Simulation summary

Compound & Case & Functional & E(ε) − E(0) [meV atom⁻¹] & Average in-plane stress (tensile positive) [N/m] \\
\hline
InGa$_5$Te$_5$Se & two-dimensional crystal, isotropic in-plane strain of +0.75% & DFT (PBE) & 0.582 & 0.373 \\